Relaxed structures from a DFT study of interstitial C near the interface of Al2O3 on 4H-SiC(0001)

They can include metastable forms and reference structures, such as a clean host or a free molecule. Learned potentials proposed many of the starting structures, and made any amorphous part.

A periodic cell (Al50C76H4O81Si75, charge +2), relaxed in r2SCAN:
286
Lattice="11.0974 0 0 -0.4268 11.0892 0 0.2194 0.2714 24.2736" pbc="T T T"
C 8.161 0.787 0.147
C 10.317 3.075 0.243
C 7.301 3.731 0.229
C 4.271 4.434 0.194
C 6.481 6.652 0.227
C 0.419 8.202 0.205
C 5.582 9.623 0.19
C 0.045 0.091 0.282
C 5.166 1.508 0.321
C 3.426 7.498 0.259
C 8.647 8.892 0.306
C 2.571 10.469 0.292
C 2.202 2.336 0.385
C 1.281 5.237 0.397
C 9.451 5.97 0.435
Si 6.469 0.256 0.829
Si 8.599 2.515 0.814
Si 4.734 6.182 0.775
Si 6.878 8.39 0.828
Si 0.449 1.833 0.896
Si 5.593 3.262 0.86
Si 7.723 5.443 0.914
Si 1.693 7.016 0.871
Si 3.914 9.197 0.899
Si 0.854 9.892 0.886
Si 8.995 10.667 0.87
Si 3.479 1.067 0.988
Si 2.626 4.053 1.02
Si 9.902 7.689 1.011
Si 10.696 4.737 1.076
C 6.461 0.291 2.738
C 8.593 2.516 2.738
C 4.729 6.223 2.712
C 6.893 8.431 2.736
C 3.464 1.055 2.83
C 0.485 1.799 2.788
C 5.595 3.264 2.76
C 7.726 5.466 2.797
C 1.746 6.968 2.779
C 3.88 9.197 2.773
C 0.903 9.922 2.779
C 9.017 10.661 2.765
C 2.61 4.023 2.861
C 10.711 4.738 2.9
C 9.878 7.698 2.86
Si 1.748 0.553 3.426
Si 9.864 1.297 3.405
Si 6.885 2.024 3.377
Si 3.905 2.786 3.444
Si 8.99 4.231 3.445
Si 6.012 4.993 3.396
Si 3.04 5.759 3.425
Si 8.155 7.199 3.423
Si 5.175 7.943 3.372
Si 2.178 8.69 3.417
Si 10.294 9.435 3.43
Si 7.31 10.156 3.39
Si 4.334 10.905 3.417
Si 0.904 3.507 3.474
Si 0.058 6.475 3.476
C 1.757 0.553 5.315
C 9.869 1.298 5.304
C 6.88 2.029 5.284
C 3.899 2.777 5.325
C 0.909 3.507 5.347
C 9.005 4.244 5.329
C 6.018 4.997 5.295
C 3.041 5.745 5.32
C 8.159 7.21 5.315
C 5.173 7.948 5.281
C 2.186 8.688 5.314
C 10.299 9.437 5.318
C 7.309 10.16 5.29
C 4.323 10.904 5.304
C 0.058 6.471 5.351
Si 6.457 0.303 5.917
Si 3.468 1.048 5.93
Si 0.479 1.781 5.945
Si 8.58 2.52 5.932
Si 5.611 3.27 5.923
Si 2.619 4.013 5.945
Si 7.728 5.486 5.932
Si 4.75 6.23 5.931
Si 9.87 7.71 5.944
Si 6.877 8.44 5.927
Si 3.897 9.179 5.929
Si 0.909 9.918 5.943
Si 9.013 10.661 5.927
Si 10.719 4.741 5.956
Si 1.762 6.968 5.959
C 6.449 0.301 7.804
C 3.47 1.051 7.815
C 0.485 1.781 7.832
C 8.58 2.521 7.822
C 5.616 3.274 7.813
C 2.621 4.01 7.832
C 10.722 4.741 7.842
C 7.743 5.493 7.816
C 4.754 6.23 7.823
C 9.876 7.714 7.829
C 6.875 8.439 7.82
C 3.896 9.182 7.829
C 0.916 9.914 7.835
C 9.014 10.66 7.815
C 1.762 6.962 7.851
Si 8.145 0.79 8.432
Si 5.181 1.545 8.427
Si 2.198 2.282 8.449
Si 10.29 3.007 8.445
Si 7.32 3.782 8.448
Si 4.333 4.503 8.441
Si 8.582 8.933 8.447
Si 10.729 11.14 8.445
Si 1.336 5.232 8.466
Si 9.447 5.993 8.456
Si 6.465 6.711 8.461
Si 3.474 7.457 8.46
Si 0.482 8.196 8.482
Si 5.604 9.669 8.464
Si 2.62 10.423 8.458
C 8.125 0.778 10.325
C 5.183 1.56 10.306
C 10.277 2.995 10.336
C 4.335 4.494 10.342
C 9.467 6.011 10.336
C 8.575 8.934 10.33
C 10.73 11.13 10.339
C 2.204 2.289 10.365
C 7.333 3.8 10.363
C 1.337 5.217 10.378
C 6.474 6.699 10.356
C 3.467 7.451 10.361
C 0.495 8.198 10.413
C 5.597 9.664 10.383
C 2.629 10.44 10.367
Si 0.483 1.775 10.908
Si 8.554 2.495 10.878
Si 5.635 3.276 10.904
Si 2.633 4.01 10.942
Si 8.995 10.652 10.893
Si 6.416 0.308 10.977
Si 3.495 1.081 10.971
Si 10.701 4.736 10.953
Si 7.795 5.531 11.026
Si 4.769 6.222 10.953
Si 1.766 6.93 10.967
Si 9.859 7.731 10.985
Si 6.875 8.418 11.005
Si 3.891 9.172 10.951
Si 0.932 9.937 10.987
H 0.54 1.711 12.389
O 8.386 2.398 12.533
O 10.599 4.681 12.543
H 4.722 6.185 12.45
O 9.036 10.703 12.54
O 6.199 0.401 12.624
O 5.641 3.208 12.586
O 2.789 4.019 12.638
O 1.879 6.883 12.642
O 6.888 8.248 12.607
O 3.775 9.246 12.617
O 3.618 1.179 12.667
O 8.027 5.642 12.685
O 9.715 7.9 12.652
O 0.998 9.877 12.666
Al 4.1 2.964 13.517
Al 4.283 10.848 13.495
Al 9.263 4.172 13.588
Al 8.057 7.377 13.578
Al 2.168 8.472 13.629
Al 9.506 1.044 13.714
Al 6.898 2.289 13.709
Al 9.982 9.425 13.708
Al 2.589 5.463 13.897
O 10.238 2.635 14.034
O 10.36 11.083 14.454
O 7.953 1.005 14.615
O 5.1 1.914 14.633
O 7.69 3.731 14.563
O 8.583 8.877 14.65
O 2.783 10.11 14.605
Al 1.017 10.745 14.568
O 3.941 4.395 14.731
O 2.955 7.107 14.729
O 0.495 8.823 14.708
Al 0.601 2.959 14.845
O 1.266 4.613 14.906
O 9.738 5.213 15.038
O 1.736 1.565 15.064
O 5.22 10.416 15.127
O 7.572 6.766 15.265
Al 7.892 5.07 15.704
Al 6.729 11.139 15.803
Al 0.109 5.5 15.974
Al 3.895 9.569 16.052
Al 4.79 1.361 16.265
Al 8.101 8.308 16.253
Al 4.433 4.4 16.419
O 10.933 2.544 16.541
Al 2.867 7.146 16.489
Al 0.413 8.619 16.544
O 0.671 10.58 16.526
O 0.989 6.897 16.554
Al 0.962 1.243 16.662
O 6.217 4.393 16.759
O 6.438 1.374 16.899
O 4.573 7.978 16.852
O 2.353 8.851 16.884
O 7.398 9.996 16.966
O 3.559 11.069 17.008
O 4.088 2.768 17.145
O 9.726 8.383 17.064
O 8.834 4.95 17.274
O 3.239 5.523 17.274
Al 6.788 2.956 17.702
O 0.317 4.747 17.663
Al 10.028 3.548 17.764
O 7.288 7.395 17.787
Al 1.999 10.457 17.775
O 1.946 1.182 18.128
O 10.246 0.205 18.205
O 8.456 2.673 18.188
Al 5.609 7.748 18.276
Al 1.861 5.197 18.437
Al 8.467 6.214 18.391
Al 3.331 2.167 18.631
O 0.513 8.948 18.64
Al 7.129 10.304 18.745
Al 9.894 8.591 18.851
O 5.574 9.457 18.962
C 10.887 0.264 19.147
O 2.347 3.57 19.212
O 9.773 6.919 19.337
O 10.5 2.724 19.37
O 6.036 3.416 19.362
O 2.573 10.09 19.363
O 4.569 1.133 19.503
O 8.397 9.364 19.545
O 7.368 0.813 19.595
O 5.315 6.444 19.571
O 1.723 6.476 19.706
Al 4.245 10.365 19.731
Al 8.835 1.933 19.777
O 8.02 5.308 19.811
Al 1.802 8.428 19.832
Al 6.335 5.053 20.026
Al 0.969 2.897 20.148
Al 5.835 2.012 20.486
O 3.496 8.269 20.491
O 1.55 1.418 21.008
Al 9.404 6.173 20.953
Al 4.388 6.968 21.134
O 10.261 9.654 21.131
O 0.667 4.229 21.214
O 9.604 1.177 21.251
Al 8.558 9.167 21.435
Al 11.184 0.273 21.452
Al 1.477 5.857 21.464
O 1.421 8.947 21.539
O 4.522 10.378 21.488
O 4.43 2.575 21.625
O 3.401 5.518 21.625
O 8.252 7.363 21.604
O 7.311 2.364 21.667
O 10.961 6.833 21.713
O 6.394 5.129 21.847
O 5.753 7.913 21.858
O 7.291 10.35 21.933
O 9.243 4.647 22.03
Al 2.971 1.474 22.145
Al 3.025 9.37 22.082
Al 8.274 0.905 22.451
Al -0.033 8.524 22.532
Al 5.774 9.613 22.51
Al 7.643 3.961 22.555
Al 3.929 4.108 22.646
Al 6.886 6.799 22.575
Al 10.853 4.215 22.781
O 2.708 10.976 23.029
O 0.366 0.397 23.123
O 3.545 8.017 23.079
O 2.589 2.854 23.178
O 1.214 5.295 23.24
O 9.29 9.048 23.168
H 5.361 1.767 23.5
H 9.734 6.301 23.622

A periodic cell (Al50C76H4O81Si75, charge +2), relaxed in r2SCAN:
286
Lattice="11.0974 0 0 -0.4268 11.0892 0 0.2194 0.2714 24.2736" pbc="T T T"
C 8.176 0.781 0.119
C 10.315 3.058 0.24
C 7.303 3.723 0.222
C 4.274 4.413 0.185
C 6.482 6.633 0.228
C 0.448 8.167 0.249
C 8.699 8.894 0.233
C 5.589 9.61 0.169
C 0.057 0.081 0.284
C 5.168 1.493 0.313
C 3.428 7.479 0.267
C 2.58 10.448 0.286
C 2.202 2.31 0.384
C 1.288 5.203 0.391
C 9.455 5.952 0.434
Si 6.481 0.245 0.807
Si 8.598 2.502 0.807
Si 4.738 6.163 0.772
Si 6.896 8.379 0.778
Si 9.003 10.664 0.848
Si 0.451 1.822 0.902
Si 5.599 3.245 0.854
Si 7.723 5.426 0.914
Si 1.714 6.977 0.893
Si 3.925 9.178 0.89
Si 0.868 9.878 0.889
Si 3.485 1.048 0.984
Si 2.633 4.026 1.018
Si 9.91 7.67 1.006
Si 10.7 4.716 1.073
C 6.469 0.277 2.724
C 8.595 2.502 2.734
C 4.735 6.203 2.709
C 6.912 8.42 2.703
C 9.022 10.648 2.748
C 3.47 1.037 2.826
C 0.488 1.786 2.79
C 5.599 3.247 2.756
C 7.73 5.45 2.797
C 1.752 6.943 2.788
C 3.89 9.181 2.766
C 0.909 9.907 2.776
C 2.616 4.004 2.859
C 10.714 4.722 2.898
C 9.877 7.686 2.851
Si 1.754 0.54 3.424
Si 9.865 1.284 3.401
Si 6.89 2.008 3.374
Si 3.912 2.768 3.442
Si 8.992 4.214 3.446
Si 6.016 4.974 3.396
Si 3.049 5.738 3.428
Si 8.157 7.183 3.416
Si 5.189 7.926 3.354
Si 2.187 8.672 3.412
Si 10.295 9.422 3.423
Si 7.316 10.143 3.377
Si 4.344 10.889 3.41
Si 0.908 3.493 3.475
Si 0.059 6.458 3.474
C 1.76 0.539 5.312
C 9.87 1.284 5.303
C 6.884 2.013 5.285
C 3.903 2.76 5.323
C 0.913 3.495 5.348
C 9.007 4.228 5.332
C 6.022 4.977 5.296
C 3.048 5.727 5.32
C 0.059 6.456 5.349
C 8.16 7.193 5.31
C 5.185 7.93 5.267
C 2.192 8.672 5.305
C 10.298 9.422 5.309
C 7.313 10.145 5.282
C 4.331 10.889 5.299
Si 6.463 0.288 5.919
Si 3.474 1.031 5.925
Si 0.481 1.768 5.943
Si 8.581 2.505 5.941
Si 5.614 3.252 5.928
Si 2.624 3.997 5.945
Si 7.729 5.469 5.937
Si 4.758 6.214 5.93
Si 9.869 7.695 5.94
Si 6.883 8.425 5.925
Si 3.908 9.159 5.916
Si 0.91 9.9 5.931
Si 9.013 10.648 5.925
Si 10.72 4.726 5.959
Si 1.767 6.951 5.953
C 6.455 0.288 7.813
C 3.473 1.032 7.81
C 0.487 1.768 7.831
C 8.578 2.509 7.838
C 5.616 3.256 7.819
C 2.624 3.996 7.831
C 10.723 4.727 7.845
C 7.741 5.476 7.824
C 4.761 6.214 7.823
C 1.766 6.945 7.841
C 9.873 7.699 7.824
C 6.882 8.427 7.821
C 3.906 9.159 7.812
C 0.914 9.893 7.817
C 9.014 10.649 7.814
Si 5.182 1.529 8.434
Si 2.203 2.269 8.441
Si 4.337 4.487 8.448
Si 2.625 10.391 8.425
Si 10.729 11.123 8.432
Si 8.152 0.777 8.453
Si 10.29 2.994 8.453
Si 7.311 3.768 8.471
Si 1.338 5.218 8.467
Si 9.445 5.98 8.46
Si 6.468 6.701 8.47
Si 3.478 7.438 8.455
Si 0.483 8.172 8.464
Si 8.587 8.926 8.454
Si 5.609 9.654 8.463
C 5.172 1.534 10.324
C 4.333 4.484 10.344
C 9.464 6.001 10.336
C 8.587 8.938 10.341
C 2.629 10.389 10.317
C 10.74 11.111 10.325
C 8.136 0.771 10.361
C 2.215 2.273 10.358
C 10.28 2.982 10.352
C 7.308 3.787 10.393
C 1.338 5.207 10.375
C 6.476 6.699 10.367
C 3.47 7.431 10.356
C 0.496 8.169 10.389
C 5.602 9.652 10.378
Si 3.478 1.014 10.914
Si 0.496 1.756 10.879
Si 8.547 2.501 10.91
Si 0.938 9.894 10.918
Si 9.017 10.649 10.942
Si 6.419 0.292 10.983
Si 5.597 3.256 10.962
Si 2.636 4.007 10.952
Si 10.705 4.733 10.959
Si 7.793 5.528 11.043
Si 4.771 6.209 10.959
Si 1.772 6.918 10.973
Si 9.865 7.724 10.987
Si 6.887 8.42 11.011
Si 3.9 9.143 10.953
H 0.614 1.643 12.367
O 10.598 4.697 12.545
H 4.72 6.182 12.455
O 6.199 0.386 12.632
O 3.455 0.925 12.626
O 8.387 2.464 12.565
O 5.514 3.147 12.631
O 2.766 4.059 12.634
O 1.86 6.901 12.649
O 9.765 7.933 12.649
O 6.936 8.303 12.616
O 3.81 9.216 12.611
O 1.023 9.861 12.62
O 9.145 10.737 12.593
O 8.04 5.673 12.689
Al 4.335 10.764 13.48
Al 9.285 4.149 13.602
Al 8.143 7.446 13.553
Al 6.874 2.325 13.722
Al 3.864 2.915 13.69
Al 2.035 8.487 13.712
Al 1.858 0.315 13.808
Al 9.638 1.046 13.775
Al 10.2 9.458 13.775
Al 2.592 5.512 13.887
O 10.33 2.65 14.024
O 10.766 11.211 14.344
O 2.178 2 14.505
O 2.749 10.236 14.53
O 8.027 1.004 14.627
O 5.068 1.876 14.627
O 7.696 3.748 14.594
O 2.945 7.167 14.733
O 8.716 8.972 14.688
Al 0.727 2.974 14.842
O 3.926 4.454 14.755
O 0.426 8.604 14.754
O 1.274 4.688 14.9
O 9.738 5.225 15.039
O 7.577 6.832 15.194
O 5.206 10.417 15.157
Al 7.881 5.143 15.688
Al 6.743 11.154 15.794
Al 0.118 5.524 15.949
Al 3.78 9.67 16.021
Al 8.092 8.308 16.219
Al 4.796 1.371 16.273
Al 4.439 4.428 16.429
O 10.976 2.69 16.464
Al 2.871 7.181 16.485
Al 0.333 8.422 16.568
O 1.093 6.824 16.654
O 2.166 9.033 16.709
O 6.218 4.422 16.755
O 6.462 1.414 16.89
O 4.41 8.082 16.914
O 7.415 10.001 16.949
O -0.208 10.689 17.005
O 3.497 11.123 17.04
O 4.083 2.783 17.125
O 9.666 7.997 17.106
O 8.809 5.109 17.27
O 3.278 5.554 17.294
Al 0.276 1.483 17.593
Al 6.811 3.007 17.71
Al 9.954 3.749 17.693
O 0.274 4.822 17.697
O 7.199 7.441 17.705
Al 1.916 10.413 17.848
C 9.968 10.495 17.904
O 1.889 1.09 18.134
O 9.809 0.541 18.155
O 8.502 2.804 18.225
Al 8.65 6.541 18.301
Al 5.559 7.775 18.258
Al 1.861 5.226 18.404
Al 3.305 2.13 18.561
O 0.622 8.866 18.57
Al 7.074 10.259 18.73
O 5.494 9.482 18.923
O 10.773 2.524 19.061
Al 9.945 8.87 19.061
O 2.347 3.544 19.157
O 6.099 3.474 19.368
O 2.602 10.048 19.389
O 7.351 0.8 19.537
O 4.569 1.185 19.482
Al 8.979 1.616 19.479
O 9.849 7.143 19.478
O 5.307 6.47 19.554
O 8.181 9.24 19.603
O 8.1 5.533 19.722
O 1.708 6.428 19.73
Al 4.249 10.455 19.707
Al 6.445 5.143 19.949
Al 1.779 8.368 19.864
Al 1.023 2.876 20.144
Al 5.842 2.08 20.488
O 3.408 8.185 20.582
O 10.195 9.81 20.791
Al 9.386 6.229 20.949
O 1.532 1.359 20.97
O 9.623 1.237 21.147
Al 4.396 6.917 21.127
O 0.62 4.179 21.19
Al 8.553 9.187 21.406
Al 11.158 0.28 21.486
Al 1.495 5.791 21.465
O 1.33 9.014 21.547
O 4.504 10.353 21.461
O 4.394 2.561 21.609
O 3.399 5.468 21.62
O 8.289 7.397 21.729
O 7.199 2.339 21.762
O 6.438 5.156 21.786
O 11 6.789 21.774
O 5.734 7.903 21.865
O 7.306 10.373 21.95
O 9.221 4.654 22.008
Al 2.963 1.434 22.137
Al 3.002 9.33 22.065
Al 8.264 0.958 22.392
Al 7.623 3.955 22.538
Al 5.776 9.622 22.481
Al 3.917 4.067 22.644
Al 6.88 6.796 22.58
Al 0.047 8.396 22.636
Al 10.816 4.201 22.771
O 2.708 10.945 23.024
O 0.372 0.452 23.128
O 3.493 7.985 23.098
O 9.45 9.156 23.073
O 2.578 2.811 23.174
O 1.228 5.226 23.233
H 5.364 1.758 23.493
H 9.716 6.27 23.619

A periodic cell (Al50C76H4O81Si75), relaxed in r2SCAN:
286
Lattice="11.0974 0 0 -0.4268 11.0892 0 0.2194 0.2714 24.2736" pbc="T T T"
C 8.187 0.802 0.109
C 0.064 0.056 0.155
C 10.351 3.113 0.182
C 7.336 3.77 0.197
C 4.32 4.485 0.203
C 6.494 6.693 0.205
C 0.467 8.259 0.155
C 5.598 9.662 0.248
C 5.199 1.551 0.342
C 8.656 8.917 0.272
C 2.255 2.389 0.386
C 1.315 5.29 0.365
C 9.483 6.007 0.404
C 3.477 7.584 0.369
C 2.612 10.536 0.36
Si 6.505 0.288 0.825
Si 0.483 1.839 0.769
Si 8.626 2.536 0.76
Si 4.769 6.227 0.791
Si 1.721 7.067 0.849
Si 6.891 8.431 0.824
Si 9.015 10.693 0.824
Si 5.637 3.304 0.858
Si 7.749 5.479 0.879
Si 0.89 9.935 0.881
Si 3.518 1.125 1.025
Si 2.662 4.104 0.998
Si 10.729 4.769 1.037
Si 9.934 7.729 0.962
Si 3.945 9.268 0.983
C 6.486 0.325 2.745
C 0.503 1.8 2.708
C 8.617 2.539 2.704
C 4.752 6.255 2.725
C 6.911 8.452 2.738
C 9.035 10.678 2.734
C 5.623 3.296 2.761
C 2.631 4.058 2.845
C 7.747 5.494 2.773
C 1.768 7.002 2.765
C 9.902 7.725 2.825
C 3.907 9.249 2.841
C 0.923 9.948 2.773
C 3.493 1.094 2.858
C 10.733 4.759 2.865
Si 1.767 0.58 3.407
Si 9.885 1.314 3.362
Si 6.912 2.051 3.368
Si 3.927 2.824 3.444
Si 0.922 3.517 3.425
Si 9.01 4.252 3.413
Si 6.035 5.022 3.392
Si 3.057 5.788 3.417
Si 0.078 6.499 3.447
Si 8.177 7.222 3.401
Si 5.195 7.975 3.387
Si 2.199 8.721 3.422
Si 10.31 9.458 3.409
Si 7.329 10.181 3.378
Si 4.363 10.948 3.447
C 1.766 0.572 5.3
C 9.881 1.313 5.275
C 6.894 2.048 5.279
C 3.912 2.8 5.324
C 0.919 3.515 5.311
C 9.016 4.258 5.305
C 6.032 5.014 5.291
C 3.051 5.762 5.311
C 0.069 6.484 5.327
C 8.171 7.222 5.297
C 5.185 7.964 5.291
C 2.193 8.705 5.314
C 10.306 9.451 5.3
C 7.32 10.177 5.282
C 4.338 10.931 5.326
Si 6.473 0.322 5.922
Si 3.476 1.068 5.93
Si 0.486 1.795 5.926
Si 8.592 2.534 5.918
Si 5.624 3.287 5.923
Si 2.625 4.028 5.932
Si 10.729 4.751 5.929
Si 7.74 5.498 5.921
Si 4.759 6.244 5.931
Si 1.771 6.98 5.947
Si 9.877 7.721 5.923
Si 6.889 8.454 5.921
Si 3.906 9.197 5.933
Si 0.914 9.935 5.93
Si 9.022 10.678 5.912
C 6.455 0.309 7.808
C 3.467 1.058 7.814
C 0.486 1.787 7.812
C 8.58 2.527 7.811
C 5.617 3.28 7.812
C 2.619 4.015 7.821
C 10.725 4.743 7.815
C 7.742 5.495 7.805
C 4.753 6.234 7.82
C 1.764 6.963 7.831
C 9.872 7.716 7.802
C 6.878 8.447 7.81
C 3.895 9.188 7.829
C 0.913 9.92 7.815
C 9.014 10.671 7.801
Si 8.148 0.797 8.44
Si 5.181 1.55 8.429
Si 2.193 2.288 8.445
Si 10.289 3.01 8.431
Si 4.331 4.506 8.444
Si 9.447 5.992 8.438
Si 0.479 8.192 8.448
Si 8.583 8.941 8.435
Si 10.728 11.145 8.433
Si 7.318 3.783 8.454
Si 1.332 5.234 8.457
Si 6.465 6.718 8.455
Si 3.47 7.46 8.46
Si 5.604 9.674 8.465
Si 2.613 10.424 8.456
C 8.119 0.779 10.341
C 5.172 1.553 10.304
C 10.269 2.986 10.311
C 4.325 4.491 10.344
C 9.456 5.996 10.311
C 6.465 6.703 10.34
C 0.479 8.174 10.341
C 8.572 8.938 10.314
C 10.724 11.125 10.319
C 2.193 2.285 10.358
C 7.319 3.79 10.374
C 1.323 5.209 10.364
C 3.454 7.447 10.359
C 5.587 9.66 10.377
C 2.604 10.427 10.364
Si 0.47 1.767 10.908
Si 8.556 2.497 10.897
Si 5.615 3.267 10.929
Si 2.618 4.008 10.947
Si 10.686 4.721 10.943
Si 9.855 7.717 10.947
Si 8.998 10.651 10.905
Si 6.401 0.3 10.987
Si 3.478 1.068 10.956
Si 7.782 5.533 11.023
Si 4.763 6.223 10.956
Si 1.742 6.927 10.958
Si 6.874 8.42 11.001
Si 3.876 9.168 10.961
Si 0.897 9.891 10.959
H 0.493 1.718 12.385
H 4.737 6.195 12.446
O 10.567 4.614 12.525
O 9.08 10.707 12.549
O 6.168 0.378 12.63
O 3.607 1.15 12.644
O 8.432 2.41 12.563
O 5.59 3.172 12.604
O 2.757 4 12.632
O 1.785 6.881 12.617
O 9.733 7.866 12.598
O 6.911 8.27 12.599
O 3.76 9.26 12.612
O 0.855 9.707 12.61
O 7.985 5.666 12.657
Al 8.093 7.361 13.547
Al 4.206 10.831 13.474
Al 4.008 2.876 13.558
Al 9.322 4.038 13.634
Al 6.859 2.283 13.74
Al 1.959 8.437 13.667
Al 10.103 9.392 13.674
Al 9.52 1.005 13.767
Al 2.489 5.326 13.967
O 10.288 2.565 14.167
O 10.376 11.056 14.521
O 7.919 0.962 14.613
O 7.691 3.696 14.572
O 8.688 8.803 14.617
O 2.657 10.066 14.599
O 5.092 1.909 14.666
O 2.81 6.988 14.728
O 0.415 8.716 14.735
O 3.873 4.308 14.752
O 1.962 1.57 14.933
Al 1.03 10.955 14.891
O 1.2 4.438 14.988
O 9.7 5.196 14.991
Al 0.643 2.686 15.132
O 5.048 10.479 15.149
O 7.552 6.742 15.213
Al 7.905 5.063 15.684
Al 6.634 11.098 15.768
Al 0.04 5.384 15.973
Al 3.755 9.529 16.047
Al 8.087 8.275 16.208
Al 4.693 1.25 16.263
Al 4.376 4.27 16.436
Al 2.781 7.057 16.487
Al 0.292 8.503 16.523
O 0.872 6.787 16.599
O 10.82 2.196 16.687
O 0.541 10.568 16.658
O 6.154 4.287 16.768
O 4.463 7.958 16.809
O 2.202 8.757 16.769
O 7.213 9.812 16.785
O 6.368 1.289 16.931
O 3.384 11.002 17.074
O 3.977 2.636 17.18
O 3.191 5.424 17.24
O 9.664 8.449 17.155
O 8.868 4.956 17.254
Al 10.787 0.557 17.388
O 0.3 4.555 17.604
Al 6.755 2.89 17.744
O 7.247 7.301 17.69
Al 9.999 3.441 17.802
Al 1.897 10.174 17.877
O 9.251 0.219 18.201
Al 5.619 7.793 18.162
O 8.416 2.722 18.282
Al 1.821 5.061 18.377
Al 8.488 6.242 18.369
Al 7.238 10.355 18.59
Al 3.291 2.031 18.701
O 0.5 9.02 18.703
O 1.971 0.752 18.818
O 5.608 9.472 18.852
Al 9.823 8.738 19.037
C 0.656 0.498 19.144
O 2.288 3.436 19.182
O 2.876 9.463 19.218
O 10.6 2.538 19.348
O 9.779 6.968 19.33
O 5.974 3.398 19.366
Al 8.97 1.48 19.503
O 1.704 6.391 19.544
O 5.209 6.476 19.485
O 4.538 1.061 19.559
O 8.131 9.172 19.556
Al 4.318 10.353 19.644
O 7.204 0.803 19.656
O 7.959 5.38 19.78
Al 1.635 8.317 19.93
Al 6.289 5.056 19.964
Al 0.952 2.929 20.27
Al 5.938 1.957 20.477
Al 9.436 6.264 20.947
O 10.063 9.491 20.919
Al 4.278 6.856 21.015
O 9.585 0.961 21.16
O 0.643 4.379 21.156
O 2.758 7.723 21.239
Al -0.196 11.218 21.204
O 1.566 1.602 21.278
Al 1.594 5.999 21.423
Al 8.361 9.125 21.392
O 1.258 9.588 21.389
O 4.341 10.102 21.393
O 3.484 5.345 21.547
O 4.532 2.523 21.647
O -0.014 7.052 21.616
O 8.182 7.317 21.635
O 7.279 2.32 21.782
O 6.355 5.055 21.815
O 5.589 7.763 21.814
O 9.262 4.736 22.012
O 7.097 10.265 21.981
Al 3.071 1.536 22.195
Al 2.828 9.428 22.18
Al 8.251 0.83 22.369
Al 7.678 3.934 22.5
Al 6.8 6.727 22.541
Al -0.119 8.798 22.487
Al 4.104 4.083 22.634
Al 5.543 9.467 22.588
Al 10.88 4.321 22.735
O -0.162 11.025 23.01
O 9.208 9.027 23.122
O 2.787 11.07 23.118
O 2.733 2.93 23.217
O 1.239 5.388 23.203
O 3.781 8.496 23.32
H 5.398 1.799 23.523
H 9.745 6.352 23.59
